Crystal; Case; Theory; Remark; Bader charge of Mo (ground state) [e]; Bader charge of Mo (with the core hole, counting its charge) [e]
clean (110) surface of molybdenum; "surface Mo atom (bonded to 10 Mo, and to Mg of the adsorbate; 0.1 Å below the adsorbate-free surface's top heavy atom; one of 2 alike) beside intact adsorbed MgCp2, at a coverage of 0.89/nm²"; r²SCAN on r²SCAN+rVV10 geometries; partly dissociated, with a bond stretched by over 18%; -0.27; -0.71